Calculations on a sheet of ordered Hf₀.₇₅Zr₀.₂₅SeTe with PBEsol (remark: doubtful: it includes the strain energy of another functional's geometry) yield an energy of mixing from HfSeTe and ZrSeTe as such sheets of -0.387 meV/atom.